Calculated properties

Cs2LiRhF6 [P-3m1], +1% strain applied along the [11-20] axis by DFT (PBEsol) (remark: doubtful) => m_e* 7.07 mₑ
Hf2GeSiO8 [I-4], +1.5% (001) biaxial strain by DFT (PBEsol) => m_e* 1.25 mₑ
V2MoO8 [Cmm2], -1% biaxial strain in the (010) plane by DFT (PBEsol) => m_e* 0.90 mₑ
ordered Hf0.5Zr0.5O2 [P-4m2], +2.4% (001) biaxial strain by DFT (r2SCAN) => m_e* 0.84 mₑ